Simulation summary

H₂ dissociation (H₂* → 2 H*) on Mo(110) with 2.7 preadsorbed N(CH₃)₂ per nm² (surface cell area 1.12 nm²) was studied in r2SCAN+rVV10//rev-vdW-DF2 (remark: not checked against measurements; an adsorbed state may be short-lived), where its reaction energy for separately adsorbed reactants and products equals -1.22 eV. Within RPBE//rev-vdW-DF2, the reaction SiCH3* + H* → CH4* + Si* on Ru(0001) (remark: not checked against measurements) is found to have a reaction energy for separately adsorbed reactants and products of 0.72 eV.